First-principles data

HSE06 gives In on Cd's site in zinc-blende CdS (F-43m) (with the pure elements as reservoirs) (remark: not checked against measurements) an energy of defect formation with the Fermi level at the gap centre of -0.40 eV, a defect charge state q (E_F at midgap) of 1 e and a formation energy E_f of the defect with charge +1 for a Fermi level at the top of the valence band of -1.46 eV.
RPBE//r2SCAN+rVV10 predicts that the reaction Hf* + F* + C2H6(g) → Hf(C2H5)* + HF(g) at a top Hf atom (originally bonded to 6 F) on HfF4(100) surface (1.52 nm² cell) (remark: not checked against measurements) has an energy of reaction for ligand uptake of 2.65 eV.
r2SCAN predicts that the Σ11 (113)[1-10] symmetric tilt grain boundary in rock-salt ZrN has a distance from the center of the largest interstitial hole to the nearest nucleus of 2.32 Å.
LAK ΔSCF on r2SCAN geometries predicts that an O atom (of a hydroxyl; neighbours Zn at 2.12 Å (which has 4 O), In at 2.22 Å (6 O), In at 2.38 Å (4 O); H at 0.975 Å; 0.98 Å from the defect) at interstitial H (charge -1; as a hydroxyl; nearest metals Zn at 2.7 Å, Ga at 2.7 Å, Zn at 2.7 Å, In at 2.8 Å and In at 3.0 Å) in amorphous indium gallium zinc oxide with an atomic ratio of In:Ga:Zn = 4:2:3 (remark: a learned potential made the glass; metals trap two of the electrons, and in HSE06 such forms are almost never as stable as charge +1; includes a lasting rearrangement of the glass; without the cell's charged background, about 0.2 eV higher per unit of positive charge) has an O 1s BE shift vs. mean O BE of the defect-free film of 0.88 eV.